RPBE//r²SCAN+rVV10 predicts that the etch step (*O)2Si(CH3)2 + HF(g) + H2O(g) → (*O)SiF(CH3)2 + *OH + H2O(g) (HF breaking the Si-O back bond, with H2O as the proton's relay) on non-crystalline SiO$_{2}$ carrying 4.1 Si-CH$_{3}$ moieties per nm² (attack on the 1.65 Å bond of the Si with pre-reaction bonds to O (1.64, 1.65 Å) and C (1.84, 1.85 Å), in a cell of 1.45 nm²) (remark: not checked against measurements; a better way to the gas may need less; may include the release of crowding strain; one patch of a glass that a learned potential made; one site of one small amorphous model) has a desorption energy of the gas-phase product of -0.16 eV.